{"compound": "lithium manganese oxide LiMn4O8", "space_group": "P2_12_12_1, #19", "method": "r2SCAN+U", "electron effective mass [electron masses]": 4.30}